## monoclinic TaBiNa6O8 (P2)
hybrid DFT (HSE06) results
volume: 12.6 Å³ per atom

## cubic YRbCs2H6 (Fm-3m)
hybrid DFT (HSE06) results
computed band gap: 3.80 eV

## trigonal W3MnMgN5 (P3m1)
DFT (r2SCAN) results
net magnetic moment: 0.00 μB per atom

## rhombohedral Pb2Zr8C7 (R-3m)
DFT (PBEsol) results
formation energy: -0.80 eV per atom

## (11-22)-oriented hexagonal Cu5RhCa6As6 surface (P-62m)
the study of adsorption in HSE06+D4 (starting from r²SCAN's structures) results
adsorption energy of C by HSE06+D4: 2.87 eV

## hexagonal Al2Ac (P6/mmm), neutral vacant aluminum site (Va_Al)
DFT (r2SCAN) results
energy of a vacancy of the most electronegative element: 2.02 eV
change of the net moment by a vacancy: 0.00 μB

## tetragonal Ag2SrSiS4 (I-42m)
r²SCAN+rVV10 results
net magnetic moment: 0.00 μB per atom

## triclinic NaTeOF5 (P-1)
hybrid DFT (HSE06) results
computed least direct gap: 4.34 eV
computed band gap with spin-orbit coupling: 4.34 eV